DFT results

PBEsol on HSE06 geometries run on quartz (silica) (No. 154), S_O-Zr_Si associate, charge +3, spin 1/2, about C1 symmetry, nucleus: O with 2 Si at 1.59 to 1.64 Å, 3.88 Å from the atom with the most spin finished: isotropic hyperfine interaction with the oxygen-17 nucleus = -4.17 MHz, ¹⁷O anisotropic HFCC A_aniso (A∥ = A_iso + 2A_aniso) = -1.04 MHz, nuclear quadrupole coupling constant of ¹⁷O = -5.40 MHz, N↑ − N↓ in the atom's Voronoi cell = 0.006 electrons
PBEsol on HSE06 geometries run on m-hafnia, vanadium at the Hf position, charge 0, spin 1/2, about C1 symmetry, nucleus: O with 1 V at 2.08 Å and 3 Hf at 2.15 to 2.25 Å, 2.08 Å from the atom with the most spin finished: isotropic hyperfine interaction with the oxygen-17 nucleus = 2.66 MHz, ¹⁷O anisotropic HFCC A_aniso (A∥ = A_iso + 2A_aniso) = 1.86 MHz, nuclear quadrupole coupling constant of ¹⁷O = -1.79 MHz, N↑ − N↓ in the atom's Voronoi cell = -0.001 electrons